{"compound": "NbCl5 adsorbed on Ir(111), with a quarter layer of O in fcc hollows (2×2)", "system": "coverage 0.98 per nm², intact", "method": "vdW-DF2", "remark": "not checked against measurements; partly dissociated, with a bond stretched by over 18%; at best metastable, as a reacted form is lower in r2SCAN+rVV10; a bond of the surface opens", "Ead (negative values indicate attraction to the surface) [eV]": -2.00}
{"compound": "HCOOH adsorbed on bare α-quartz SiO2(0001) with siloxane-bridge termination", "system": "molecular adsorbate, areal density 0.70 nm⁻²", "method": "r2SCAN+rVV10", "remark": "not checked against measurements", "Ead (negative values indicate attraction to the surface) [eV]": -0.36}
{"compound": "aniline adsorbed on hydroxylated anatase TiO2(001), with 4.7 terminal OH per nm²", "system": "coverage 0.78 per nm², intact", "method": "RPA@PBEsol//r2SCAN+rVV10", "remark": "not checked against measurements; the real surface's reconstruction is left out", "Ead (negative values indicate attraction to the surface) [eV]": -0.99}
{"compound": "COS adsorbed on bare TiN(100)", "system": "coverage 0.86 per nm², intact", "method": "vdW-DF2", "remark": "the same calculation in r2SCAN+rVV10 missed its lab check", "Ead (negative values indicate attraction to the surface) [eV]": -0.85}